Relaxed structures from a DFT study of the etch step (*O)3SiF + COF2(g) → (*O)2SiF2 + *OCOF (COF2 breaking the Si-O back bond) on amorphous SiO2 with 4.1 F per nm²

They can include metastable forms, forms that only their symmetry keeps from distorting, and reference structures, such as a clean host or a free molecule. Many lattices were held, and may come from another functional. Learned potentials proposed many of the starting structures, and made any amorphous part.

A slab (1 C, 8 F, 6 H, 55 O and 29 Si atoms), relaxed in r2SCAN+rVV10 with the first 34 atoms held:
99
Lattice="12.0481 0 0 -0.1842 12.0409 0 0 0 25" pbc="T T F"
H 6.495 8.504 6
H 1.397 2.37 6.221
H 5.891 4.253 6.189
H 11.44 11.547 6.235
O 0.269 11.591 6.618
O 0.771 2.226 6.933
O 8.161 3.645 7.092
H 10.633 4.226 7.212
Si 6.606 3.958 7.436
Si 6.571 8.685 7.449
Si 0.771 0.764 7.654
O 7.192 10.182 7.744
H 2.94 4.14 7.884
Si 9.444 3.98 8.027
O 5.941 2.668 8.148
O 7.549 7.546 8.092
O 5.076 8.57 8.086
O 2.237 0.405 8.21
O 6.488 5.182 8.481
O 9.145 0.083 8.704
O 11.695 0.874 8.784
O 9.067 5.368 8.81
O 3.884 10.753 8.875
O 9.703 2.679 8.951
Si 7.654 6.183 8.968
Si 7.948 10.878 9.001
Si 3.326 0.06 9.347
Si 10.2 1.178 9.301
Si 4.285 9.267 9.312
O 8.806 9.659 9.647
O 2.968 8.441 9.835
O 6.863 11.426 10.101
O 5.329 9.28 10.562
O 2.308 11.819 10.685
Si 3.015 4.296 9.327
O 2.992 5.893 9.466
O 4.469 1.168 9.659
Si 5.359 2.52 9.667
O 4.393 3.765 9.976
O 1.81 3.581 10.147
O 7.298 6.447 10.52
Si 2.843 7.024 10.576
O 6.547 2.627 10.784
O 10.349 1.099 10.902
Si 9.173 9.468 11.222
O 1.403 6.794 11.294
O 11.714 3.319 11.536
O 10.658 9.985 11.502
O 4.123 7.037 11.584
Si 1.285 3.309 11.657
O 8.996 7.952 11.734
Si 7.099 11.492 11.71
O 9.047 3.184 11.754
Si 10.461 2.375 11.905
Si 4.967 8.398 11.921
Si 7.618 2.44 11.98
Si 7.655 7.071 11.958
Si 1.981 0.275 12.13
O 7.956 0.865 12.067
O 8.142 10.343 12.101
O 1.863 1.897 12.209
O 0.307 11.768 12.328
O 6.398 7.94 12.525
O 1.718 4.563 12.636
O 5.841 11.358 12.726
Si 1.182 6.105 12.751
Si 11.413 10.569 12.802
O 4.35 2.712 12.929
O 3.998 9.263 12.879
O 7.988 5.914 13.029
F 4.855 4.836 13.323
O 0.234 9.317 13.34
O 2.721 11.608 13.261
O 10.742 1.824 13.388
O 11.713 6.092 13.354
O 7.147 2.816 13.498
C 4.56 3.603 13.668
O 1.938 7.157 13.748
O 10.375 11.232 13.876
Si 3.35 10.283 13.962
Si 10.305 0.696 14.448
Si 1.144 8.457 14.37
Si 5.894 11.387 14.368
Si 8.551 5.657 14.506
F 9.22 4.228 14.563
Si 7.424 1.902 14.831
F 7.111 10.508 14.844
O 6.221 0.837 14.938
O 8.784 1.035 14.86
Si 11.303 6.477 14.896
O 9.706 6.701 14.937
O 2.275 9.483 14.886
O 4.533 10.766 14.94
F 4.535 3.54 14.978
O 0.071 7.791 15.401
F 7.37 5.718 15.528
F 11.201 0.848 15.73
F 11.69 5.275 15.833
F 7.35 2.852 16.073

A slab (1 C, 8 F, 6 H, 55 O and 29 Si atoms), relaxed in r2SCAN+rVV10 with the first 34 atoms held:
99
Lattice="12.0481 0 0 -0.1842 12.0409 0 0 0 25" pbc="T T F"
H 6.495 8.504 6
H 1.397 2.37 6.221
H 5.891 4.253 6.189
H 11.44 11.547 6.235
O 0.269 11.591 6.618
O 0.771 2.226 6.933
O 8.161 3.645 7.092
H 10.633 4.226 7.212
Si 6.606 3.958 7.436
Si 6.571 8.685 7.449
Si 0.771 0.764 7.654
O 7.192 10.182 7.744
H 2.94 4.14 7.884
Si 9.444 3.98 8.027
O 5.941 2.668 8.148
O 7.549 7.546 8.092
O 5.076 8.57 8.086
O 2.237 0.405 8.21
O 6.488 5.182 8.481
O 9.145 0.083 8.704
O 11.695 0.874 8.784
O 9.067 5.368 8.81
O 3.884 10.753 8.875
O 9.703 2.679 8.951
Si 7.654 6.183 8.968
Si 7.948 10.878 9.001
Si 3.326 0.06 9.347
Si 10.2 1.178 9.301
Si 4.285 9.267 9.312
O 8.806 9.659 9.647
O 2.968 8.441 9.835
O 6.863 11.426 10.101
O 5.329 9.28 10.562
O 2.308 11.819 10.685
Si 2.944 4.272 9.352
O 2.972 5.869 9.5
O 4.485 1.147 9.65
Si 5.334 2.518 9.636
O 4.315 3.706 10.008
O 1.71 3.583 10.178
O 7.347 6.481 10.524
O 6.625 2.694 10.604
Si 2.864 7.025 10.594
O 10.257 1.049 10.906
Si 9.279 9.526 11.198
O 1.452 6.802 11.357
O 10.829 9.888 11.386
O 4.163 7.041 11.579
Si 1.278 3.258 11.723
Si 7.156 11.529 11.709
O 11.708 3.099 11.782
O 9.004 8.05 11.776
Si 7.539 2.533 11.909
O 9.034 3.147 11.878
Si 4.992 8.41 11.927
Si 10.38 2.212 12.036
Si 7.692 7.122 11.961
Si 2.051 0.281 12.149
O 8.412 10.587 12.052
O 7.724 0.973 12.18
O 2.005 1.902 12.237
O 0.352 11.798 12.309
O 6.43 7.98 12.521
O 1.707 4.532 12.658
Si 11.64 10.427 12.674
Si 1.231 6.081 12.797
O 5.994 11.109 12.755
O 4.029 9.247 12.914
O 4.913 1.997 12.966
O 8.03 5.965 13.024
O 0.61 9.239 13.07
O 6.772 3.26 13.203
O 2.768 11.595 13.276
O 11.747 6.121 13.355
O 10.412 1.496 13.475
C 5.556 2.84 13.516
O 2.029 7.06 13.838
O 10.655 10.875 13.89
Si 3.425 10.301 13.993
Si 1.286 8.444 14.32
Si 6.112 11.065 14.381
Si 10.692 0.317 14.537
F 9.254 4.231 14.501
Si 8.592 5.659 14.493
F 5.118 3.505 14.569
F 7.059 9.875 14.8
Si 11.33 6.572 14.875
O 9.728 6.723 14.935
O 2.365 9.481 14.925
O 4.629 10.811 14.942
O 6.921 0.375 14.997
F -0.008 0.657 15.279
O 0.06 7.946 15.272
F 7.424 5.677 15.533
O 9.506 0.292 15.618
F 11.778 5.445 15.878
Si 8.053 0.778 16.074
F 8.002 2.336 16.235
F 7.724 0.126 17.46

A slab (1 C, 8 F, 6 H, 55 O and 29 Si atoms), relaxed in r2SCAN+rVV10 with the first 34 atoms held:
99
Lattice="12.0481 0 0 -0.1842 12.0409 0 0 0 25" pbc="T T F"
H 6.495 8.504 6
H 1.397 2.37 6.221
H 5.891 4.253 6.189
H 11.44 11.547 6.235
O 0.269 11.591 6.618
O 0.771 2.226 6.933
O 8.161 3.645 7.092
H 10.633 4.226 7.212
Si 6.606 3.958 7.436
Si 6.571 8.685 7.449
Si 0.771 0.764 7.654
O 7.192 10.182 7.744
H 2.94 4.14 7.884
Si 9.444 3.98 8.027
O 5.941 2.668 8.148
O 7.549 7.546 8.092
O 5.076 8.57 8.086
O 2.237 0.405 8.21
O 6.488 5.182 8.481
O 9.145 0.083 8.704
O 11.695 0.874 8.784
O 9.067 5.368 8.81
O 3.884 10.753 8.875
O 9.703 2.679 8.951
Si 7.654 6.183 8.968
Si 7.948 10.878 9.001
Si 3.326 0.06 9.347
Si 10.2 1.178 9.301
Si 4.285 9.267 9.312
O 8.806 9.659 9.647
O 2.968 8.441 9.835
O 6.863 11.426 10.101
O 5.329 9.28 10.562
O 2.308 11.819 10.685
Si 3.016 4.302 9.327
O 3.012 5.898 9.463
O 4.473 1.16 9.662
Si 5.361 2.515 9.663
O 4.386 3.749 9.965
O 1.808 3.606 10.16
O 7.308 6.458 10.519
Si 2.848 7.023 10.577
O 6.541 2.615 10.786
O 10.345 1.097 10.903
Si 9.181 9.479 11.222
O 1.4 6.791 11.281
O 10.663 10.021 11.49
O 11.737 3.28 11.555
O 4.119 7.043 11.594
Si 1.308 3.319 11.675
O 9.006 7.964 11.742
Si 7.102 11.496 11.71
O 9.047 3.185 11.754
Si 10.458 2.368 11.912
Si 4.969 8.399 11.923
Si 7.613 2.445 11.984
Si 7.662 7.081 11.957
Si 2.002 0.294 12.133
O 7.958 0.868 12.066
O 8.146 10.348 12.101
O 1.966 1.928 12.222
O 0.311 11.829 12.337
O 6.403 7.948 12.525
O 1.693 4.581 12.659
Si 1.161 6.124 12.744
O 5.846 11.357 12.73
O 4.73 4.233 12.784
Si 11.417 10.612 12.788
O 3.999 9.265 12.881
O 7.99 5.92 13.027
O 11.687 6.124 13.339
O 0.252 9.364 13.314
O 2.734 11.615 13.262
O 10.719 1.832 13.403
O 7.135 2.808 13.497
O 1.914 7.181 13.737
C 4.559 4.473 13.921
O 10.371 11.248 13.87
Si 3.354 10.285 13.964
Si 1.132 8.488 14.355
Si 5.898 11.379 14.373
Si 10.284 0.702 14.46
F 4.517 5.671 14.461
Si 8.545 5.66 14.505
F 9.214 4.231 14.569
Si 7.401 1.904 14.831
F 7.117 10.503 14.848
O 6.205 0.831 14.941
O 8.763 1.034 14.875
F 4.372 3.59 14.878
Si 11.29 6.509 14.884
O 9.69 6.708 14.947
O 2.271 9.497 14.887
O 4.539 10.754 14.944
O 0.041 7.837 15.376
F 7.353 5.713 15.518
F 11.178 0.846 15.744
F 11.709 5.317 15.822
F 7.32 2.858 16.071

A slab (1 C, 8 F, 6 H, 55 O and 29 Si atoms), relaxed in r2SCAN+rVV10 with the first 34 atoms held:
99
Lattice="12.0481 0 0 -0.1842 12.0409 0 0 0 25" pbc="T T F"
H 6.495 8.504 6
H 1.397 2.37 6.221
H 5.891 4.253 6.189
H 11.44 11.547 6.235
O 0.269 11.591 6.618
O 0.771 2.226 6.933
O 8.161 3.645 7.092
H 10.633 4.226 7.212
Si 6.606 3.958 7.436
Si 6.571 8.685 7.449
Si 0.771 0.764 7.654
O 7.192 10.182 7.744
H 2.94 4.14 7.884
Si 9.444 3.98 8.027
O 5.941 2.668 8.148
O 7.549 7.546 8.092
O 5.076 8.57 8.086
O 2.237 0.405 8.21
O 6.488 5.182 8.481
O 9.145 0.083 8.704
O 11.695 0.874 8.784
O 9.067 5.368 8.81
O 3.884 10.753 8.875
O 9.703 2.679 8.951
Si 7.654 6.183 8.968
Si 7.948 10.878 9.001
Si 3.326 0.06 9.347
Si 10.2 1.178 9.301
Si 4.285 9.267 9.312
O 8.806 9.659 9.647
O 2.968 8.441 9.835
O 6.863 11.426 10.101
O 5.329 9.28 10.562
O 2.308 11.819 10.685
Si 3.013 4.302 9.328
O 3.023 5.898 9.461
O 4.474 1.161 9.659
Si 5.357 2.516 9.661
O 4.376 3.744 9.993
O 1.794 3.614 10.145
O 7.311 6.456 10.52
Si 2.853 7.023 10.576
O 6.536 2.627 10.781
O 10.348 1.1 10.903
Si 9.182 9.484 11.224
O 1.408 6.789 11.281
O 10.661 10.028 11.498
O 11.732 3.291 11.554
O 4.13 7.036 11.59
O 9.048 3.191 11.746
Si 1.302 3.32 11.663
O 9.012 7.966 11.738
Si 7.103 11.5 11.709
Si 10.458 2.372 11.911
Si 4.975 8.398 11.923
Si 7.616 2.45 11.971
Si 7.67 7.082 11.957
Si 1.999 0.293 12.133
O 7.96 0.875 12.051
O 8.143 10.35 12.102
O 1.957 1.924 12.185
O 0.312 11.824 12.35
O 6.411 7.951 12.522
O 1.712 4.576 12.643
Si 1.177 6.117 12.744
O 5.847 11.372 12.731
Si 11.412 10.614 12.802
O 4.011 9.259 12.888
O 7.994 5.924 13.029
O 2.746 11.606 13.243
O 11.704 6.109 13.34
O 0.237 9.359 13.331
O 10.714 1.838 13.404
O 7.11 2.823 13.469
O 1.924 7.182 13.731
F 4.146 3.025 13.85
O 10.362 11.257 13.877
Si 3.355 10.284 13.962
Si 1.134 8.482 14.357
Si 5.887 11.405 14.374
Si 10.265 0.712 14.46
Si 8.537 5.671 14.514
F 9.185 4.232 14.582
O 8.732 1.044 14.841
Si 7.383 1.931 14.809
O 6.166 0.872 14.925
Si 11.3 6.493 14.884
O 9.702 6.704 14.94
O 2.273 9.494 14.883
F 7.116 10.555 14.867
O 4.536 10.767 14.944
C 3.649 2.645 15.014
O 2.724 1.94 15.173
O 0.057 7.815 15.382
F 7.355 5.761 15.532
F 11.129 0.863 15.761
F 11.706 5.295 15.82
F 4.374 3.206 15.954
F 7.314 2.879 16.052

A slab (1 C, 8 F, 6 H, 55 O and 29 Si atoms), relaxed in r2SCAN+rVV10 with the first 34 atoms held:
99
Lattice="12.0481 0 0 -0.1842 12.0409 0 0 0 25" pbc="T T F"
H 6.495 8.504 6
H 1.397 2.37 6.221
H 5.891 4.253 6.189
H 11.44 11.547 6.235
O 0.269 11.591 6.618
O 0.771 2.226 6.933
O 8.161 3.645 7.092
H 10.633 4.226 7.212
Si 6.606 3.958 7.436
Si 6.571 8.685 7.449
Si 0.771 0.764 7.654
O 7.192 10.182 7.744
H 2.94 4.14 7.884
Si 9.444 3.98 8.027
O 5.941 2.668 8.148
O 7.549 7.546 8.092
O 5.076 8.57 8.086
O 2.237 0.405 8.21
O 6.488 5.182 8.481
O 9.145 0.083 8.704
O 11.695 0.874 8.784
O 9.067 5.368 8.81
O 3.884 10.753 8.875
O 9.703 2.679 8.951
Si 7.654 6.183 8.968
Si 7.948 10.878 9.001
Si 3.326 0.06 9.347
Si 10.2 1.178 9.301
Si 4.285 9.267 9.312
O 8.806 9.659 9.647
O 2.968 8.441 9.835
O 6.863 11.426 10.101
O 5.329 9.28 10.562
O 2.308 11.819 10.685
Si 3.012 4.3 9.328
O 3.014 5.895 9.463
O 4.471 1.163 9.66
Si 5.358 2.516 9.661
O 4.38 3.748 9.99
O 1.799 3.6 10.145
O 7.31 6.456 10.52
Si 2.851 7.023 10.577
O 6.537 2.625 10.782
O 10.346 1.1 10.903
Si 9.184 9.483 11.223
O 1.406 6.793 11.283
O 10.663 10.029 11.495
O 11.734 3.287 11.552
O 4.129 7.035 11.588
Si 1.304 3.318 11.666
O 9.012 7.966 11.737
Si 7.103 11.496 11.71
O 9.045 3.186 11.757
Si 10.457 2.371 11.914
Si 4.974 8.397 11.921
Si 7.61 2.447 11.979
Si 7.669 7.083 11.958
Si 2.001 0.292 12.133
O 7.955 0.872 12.057
O 8.148 10.35 12.101
O 1.963 1.925 12.202
O 0.316 11.821 12.354
O 6.409 7.952 12.521
O 1.713 4.578 12.638
Si 1.178 6.118 12.746
O 5.847 11.353 12.728
Si 11.408 10.614 12.803
O 3.999 9.261 12.876
O 7.996 5.926 13.03
O 11.708 6.106 13.344
O 0.229 9.359 13.335
O 2.749 11.623 13.257
O 10.724 1.838 13.405
O 7.091 2.819 13.472
O 1.924 7.186 13.731
O 10.356 11.261 13.873
Si 3.356 10.282 13.959
Si 1.131 8.483 14.359
Si 5.898 11.384 14.372
Si 10.262 0.716 14.461
Si 8.537 5.673 14.517
F 3.803 2.762 14.551
F 9.175 4.23 14.586
O 8.736 1.063 14.845
Si 7.369 1.929 14.816
O 6.183 0.842 14.924
Si 11.304 6.489 14.889
O 9.708 6.699 14.943
O 2.267 9.502 14.879
F 7.122 10.522 14.854
O 4.539 10.755 14.941
F 2.086 1.733 15.276
O 0.059 7.813 15.386
F 7.356 5.777 15.534
C 3.298 2.145 15.604
F 11.138 0.857 15.757
F 11.715 5.29 15.822
F 7.291 2.88 16.054
O 3.825 1.992 16.639

A slab (1 C, 8 F, 6 H, 55 O and 29 Si atoms), relaxed in r2SCAN+rVV10 with the first 34 atoms held:
99
Lattice="12.0481 0 0 -0.1842 12.0409 0 0 0 25" pbc="T T F"
H 6.495 8.504 6
H 1.397 2.37 6.221
H 5.891 4.253 6.189
H 11.44 11.547 6.235
O 0.269 11.591 6.618
O 0.771 2.226 6.933
O 8.161 3.645 7.092
H 10.633 4.226 7.212
Si 6.606 3.958 7.436
Si 6.571 8.685 7.449
Si 0.771 0.764 7.654
O 7.192 10.182 7.744
H 2.94 4.14 7.884
Si 9.444 3.98 8.027
O 5.941 2.668 8.148
O 7.549 7.546 8.092
O 5.076 8.57 8.086
O 2.237 0.405 8.21
O 6.488 5.182 8.481
O 9.145 0.083 8.704
O 11.695 0.874 8.784
O 9.067 5.368 8.81
O 3.884 10.753 8.875
O 9.703 2.679 8.951
Si 7.654 6.183 8.968
Si 7.948 10.878 9.001
Si 3.326 0.06 9.347
Si 10.2 1.178 9.301
Si 4.285 9.267 9.312
O 8.806 9.659 9.647
O 2.968 8.441 9.835
O 6.863 11.426 10.101
O 5.329 9.28 10.562
O 2.308 11.819 10.685
Si 3.011 4.298 9.329
O 3.012 5.894 9.462
O 4.473 1.162 9.659
Si 5.357 2.516 9.66
O 4.379 3.747 9.989
O 1.798 3.599 10.147
O 7.313 6.455 10.52
Si 2.852 7.023 10.575
O 6.538 2.627 10.778
O 10.347 1.1 10.904
Si 9.186 9.485 11.223
O 1.407 6.793 11.283
O 10.663 10.034 11.498
O 11.74 3.281 11.561
O 4.133 7.032 11.584
Si 1.311 3.314 11.67
O 9.016 7.966 11.736
Si 7.103 11.497 11.709
O 9.049 3.188 11.753
Si 10.46 2.369 11.916
Si 4.978 8.393 11.922
Si 7.614 2.449 11.972
Si 7.675 7.082 11.956
Si 2.006 0.29 12.137
O 7.957 0.874 12.054
O 8.146 10.349 12.102
O 1.975 1.924 12.204
O 0.317 11.827 12.358
O 6.415 7.949 12.52
O 1.719 4.577 12.639
Si 1.181 6.116 12.746
O 5.848 11.361 12.73
Si 11.411 10.619 12.806
O 4.013 9.246 12.892
O 8 5.923 13.027
O 2.759 11.595 13.235
O 11.71 6.101 13.346
O 0.229 9.361 13.338
O 10.711 1.839 13.41
O 7.092 2.822 13.465
O 1.924 7.186 13.732
O 10.354 11.262 13.875
Si 3.359 10.275 13.963
Si 1.132 8.483 14.359
Si 5.891 11.392 14.373
Si 10.254 0.714 14.464
F 4.024 3.005 14.532
Si 8.534 5.679 14.516
F 9.166 4.233 14.6
O 8.722 1.056 14.842
Si 7.364 1.932 14.807
O 6.161 0.858 14.924
Si 11.303 6.49 14.887
O 9.706 6.706 14.939
O 2.27 9.496 14.885
F 7.123 10.548 14.866
O 4.541 10.753 14.946
O 2.575 1.551 15.384
O 0.06 7.811 15.386
C 3.5 2.267 15.494
F 7.351 5.792 15.531
F 11.112 0.856 15.772
F 11.702 5.294 15.829
F 7.274 2.882 16.048
F 4.19 2.486 16.588

A slab (1 C, 8 F, 6 H, 55 O and 29 Si atoms), relaxed in r2SCAN+rVV10 with the first 34 atoms held:
99
Lattice="12.0481 0 0 -0.1842 12.0409 0 0 0 25" pbc="T T F"
H 6.495 8.504 6
H 1.397 2.37 6.221
H 5.891 4.253 6.189
H 11.44 11.547 6.235
O 0.269 11.591 6.618
O 0.771 2.226 6.933
O 8.161 3.645 7.092
H 10.633 4.226 7.212
Si 6.606 3.958 7.436
Si 6.571 8.685 7.449
Si 0.771 0.764 7.654
O 7.192 10.182 7.744
H 2.94 4.14 7.884
Si 9.444 3.98 8.027
O 5.941 2.668 8.148
O 7.549 7.546 8.092
O 5.076 8.57 8.086
O 2.237 0.405 8.21
O 6.488 5.182 8.481
O 9.145 0.083 8.704
O 11.695 0.874 8.784
O 9.067 5.368 8.81
O 3.884 10.753 8.875
O 9.703 2.679 8.951
Si 7.654 6.183 8.968
Si 7.948 10.878 9.001
Si 3.326 0.06 9.347
Si 10.2 1.178 9.301
Si 4.285 9.267 9.312
O 8.806 9.659 9.647
O 2.968 8.441 9.835
O 6.863 11.426 10.101
O 5.329 9.28 10.562
O 2.308 11.819 10.685
Si 2.967 4.264 9.352
O 2.974 5.863 9.494
Si 5.355 2.51 9.643
O 4.48 1.149 9.66
O 4.343 3.708 10.008
O 1.741 3.559 10.178
O 7.325 6.468 10.522
O 6.631 2.615 10.633
Si 2.865 7.019 10.587
O 10.255 1.045 10.908
Si 9.219 9.513 11.216
O 1.451 6.795 11.348
O 10.759 9.902 11.434
O 4.168 7.03 11.565
O 11.719 3.088 11.749
Si 1.288 3.245 11.717
Si 7.119 11.548 11.711
O 8.989 8.018 11.762
O 9.044 3.148 11.906
Si 4.983 8.404 11.921
Si 10.385 2.216 12.029
Si 7.537 2.536 11.974
Si 7.667 7.109 11.957
Si 2.037 0.262 12.147
O 8.284 10.505 12.086
O 7.78 0.959 12.215
O 2.007 1.883 12.247
O 0.343 11.765 12.294
O 6.422 7.991 12.525
O 1.69 4.522 12.653
Si 11.621 10.407 12.691
O 5.833 11.287 12.67
Si 1.22 6.07 12.784
O 3.997 9.228 12.893
O 7.991 5.97 13.044
O 0.582 9.211 13.081
O 6.72 3.221 13.178
O 11.733 6.123 13.339
O 2.763 11.58 13.274
O 10.481 1.515 13.48
F 4.224 3.195 13.791
O 2.024 7.041 13.827
O 10.685 10.898 13.938
Si 3.408 10.264 13.986
Si 5.656 2.771 14.293
Si 1.277 8.413 14.322
Si 5.779 11.68 14.26
Si 10.894 0.37 14.515
O 5.64 1.184 14.501
Si 8.424 5.907 14.588
Si 11.288 6.578 14.848
F 8.81 4.431 14.938
O 9.705 6.847 14.881
O 2.351 9.455 14.925
O 4.615 10.786 14.919
F 7.148 11.273 14.925
F 0.288 0.675 15.075
O 0.07 7.908 15.289
O 8.274 1.841 15.364
F 7.242 6.378 15.498
F 5.906 3.539 15.63
F 11.635 5.409 15.844
O 9.934 0.381 15.852
C 8.838 1.082 16.082
F 8.415 0.806 17.309

A slab (1 C, 8 F, 6 H, 55 O and 29 Si atoms), relaxed in r2SCAN+rVV10 with the first 34 atoms held:
99
Lattice="12.0481 0 0 -0.1842 12.0409 0 0 0 25" pbc="T T F"
H 6.495 8.504 6
H 1.397 2.37 6.221
H 5.891 4.253 6.189
H 11.44 11.547 6.235
O 0.269 11.591 6.618
O 0.771 2.226 6.933
O 8.161 3.645 7.092
H 10.633 4.226 7.212
Si 6.606 3.958 7.436
Si 6.571 8.685 7.449
Si 0.771 0.764 7.654
O 7.192 10.182 7.744
H 2.94 4.14 7.884
Si 9.444 3.98 8.027
O 5.941 2.668 8.148
O 7.549 7.546 8.092
O 5.076 8.57 8.086
O 2.237 0.405 8.21
O 6.488 5.182 8.481
O 9.145 0.083 8.704
O 11.695 0.874 8.784
O 9.067 5.368 8.81
O 3.884 10.753 8.875
O 9.703 2.679 8.951
Si 7.654 6.183 8.968
Si 7.948 10.878 9.001
Si 3.326 0.06 9.347
Si 10.2 1.178 9.301
Si 4.285 9.267 9.312
O 8.806 9.659 9.647
O 2.968 8.441 9.835
O 6.863 11.426 10.101
O 5.329 9.28 10.562
O 2.308 11.819 10.685
Si 2.961 4.27 9.351
O 2.985 5.868 9.498
Si 5.348 2.512 9.64
O 4.482 1.147 9.659
O 4.332 3.705 10.007
O 1.729 3.575 10.174
O 7.332 6.468 10.524
O 6.618 2.63 10.635
Si 2.867 7.023 10.591
O 10.269 1.058 10.907
Si 9.236 9.509 11.21
O 1.449 6.799 11.344
O 10.774 9.915 11.416
O 4.164 7.041 11.579
Si 1.287 3.259 11.716
Si 7.136 11.54 11.708
O 11.718 3.108 11.76
O 9.008 8.014 11.758
O 9.036 3.164 11.887
Si 4.994 8.408 11.927
Si 10.382 2.234 12.025
Si 7.539 2.527 11.957
Si 7.684 7.106 11.959
Si 2.04 0.274 12.147
O 8.297 10.496 12.079
O 7.815 0.955 12.175
O 2.014 1.897 12.235
O 0.347 11.788 12.318
O 6.435 7.986 12.522
O 1.709 4.534 12.651
Si 11.605 10.434 12.694
O 5.88 11.288 12.71
Si 1.226 6.081 12.785
O 4.034 9.25 12.91
O 8.012 5.96 13.039
O 0.558 9.238 13.101
O 6.719 3.143 13.202
O 11.741 6.118 13.342
O 2.778 11.599 13.268
O 10.447 1.55 13.483
O 2.025 7.068 13.817
O 10.619 10.924 13.895
F 4.308 2.735 14.041
Si 3.421 10.289 13.99
Si 1.271 8.434 14.328
Si 5.921 11.535 14.331
Si 5.828 2.587 14.419
Si 10.757 0.372 14.525
Si 8.448 5.824 14.578
O 6.154 1.048 14.725
F 8.817 4.321 14.852
Si 11.318 6.552 14.866
O 9.725 6.746 14.923
O 2.357 9.475 14.915
O 4.613 10.828 14.938
F 7.207 10.842 14.911
F 0.082 0.671 15.235
O 0.071 7.904 15.291
F 7.263 6.247 15.506
O 9.541 0.498 15.633
F 6.098 3.453 15.691
F 11.731 5.388 15.842
C 9.23 11.674 16.637
O 9.928 10.753 16.903
F 8.162 12.015 17.348

A slab (1 C, 8 F, 6 H, 55 O and 29 Si atoms), relaxed in r2SCAN+rVV10 with the first 34 atoms held:
99
Lattice="12.0481 0 0 -0.1842 12.0409 0 0 0 25" pbc="T T F"
H 6.495 8.504 6
H 1.397 2.37 6.221
H 5.891 4.253 6.189
H 11.44 11.547 6.236
O 0.269 11.59 6.618
O 0.771 2.226 6.933
O 8.161 3.645 7.092
H 10.634 4.226 7.212
Si 6.606 3.958 7.436
Si 6.571 8.685 7.449
Si 0.771 0.764 7.654
O 7.192 10.182 7.744
H 2.94 4.14 7.884
Si 9.444 3.98 8.027
O 5.941 2.668 8.148
O 7.549 7.546 8.092
O 5.076 8.57 8.086
O 2.237 0.405 8.21
O 6.488 5.182 8.481
O 9.145 0.083 8.704
O 11.695 0.874 8.784
O 9.067 5.368 8.81
O 3.884 10.753 8.875
O 9.703 2.679 8.951
Si 7.654 6.183 8.968
Si 7.948 10.878 9
Si 3.326 0.06 9.346
Si 10.2 1.178 9.301
Si 4.285 9.267 9.312
O 8.806 9.659 9.647
O 2.968 8.441 9.835
O 6.863 11.426 10.101
O 5.329 9.28 10.562
O 2.308 11.819 10.685
Si 2.943 4.273 9.351
O 2.971 5.87 9.498
Si 5.333 2.519 9.636
O 4.485 1.147 9.651
O 4.313 3.706 10.007
O 1.709 3.583 10.175
O 7.348 6.481 10.524
O 6.62 2.695 10.608
Si 2.863 7.025 10.593
O 10.258 1.05 10.906
Si 9.276 9.526 11.199
O 1.449 6.803 11.354
O 10.826 9.891 11.39
O 4.162 7.04 11.58
Si 1.278 3.259 11.72
Si 7.154 11.531 11.709
O 11.709 3.102 11.778
O 9.003 8.049 11.776
Si 7.54 2.536 11.909
O 9.035 3.15 11.87
Si 4.991 8.409 11.927
Si 10.381 2.216 12.032
Si 7.692 7.122 11.961
Si 2.049 0.281 12.149
O 8.406 10.585 12.053
O 7.727 0.975 12.179
O 2.005 1.902 12.235
O 0.35 11.799 12.311
O 6.429 7.979 12.522
O 1.708 4.533 12.655
Si 11.634 10.431 12.679
Si 1.23 6.082 12.794
O 5.988 11.12 12.755
O 4.029 9.247 12.915
O 4.913 2.017 12.997
O 8.029 5.965 13.025
O 0.6 9.241 13.081
O 6.787 3.261 13.21
O 2.765 11.593 13.276
O 11.746 6.122 13.353
O 10.412 1.505 13.473
C 5.577 2.844 13.546
O 2.029 7.061 13.835
O 10.646 10.883 13.892
Si 3.422 10.3 13.993
Si 1.284 8.441 14.324
Si 6.103 11.084 14.383
Si 10.68 0.325 14.538
F 9.264 4.227 14.489
Si 8.594 5.652 14.491
F 5.174 3.492 14.624
F 7.062 9.904 14.806
Si 11.33 6.564 14.876
O 9.728 6.716 14.938
O 2.365 9.477 14.927
O 4.623 10.815 14.943
O 6.898 0.401 14.998
F 12.021 0.66 15.296
O 0.063 7.935 15.279
F 7.427 5.661 15.531
O 9.483 0.304 15.607
F 11.777 5.429 15.871
Si 8.038 0.816 16.063
F 8.001 2.378 16.185
F 7.71 0.199 17.464
